First-principles data

Compound	Case	Theory	Shortest Sc-Ru distance [Å]	Bader charge of the Sc solute [e]	Expansion normal to the boundary, relative to the clean one [Å]
Sc at the (11-21)[1-100] symmetric tilt grain boundary in hcp Ru	substituting for Ru, 1.19 solute atoms per nm²	r²SCAN	2.58	1.49	0.03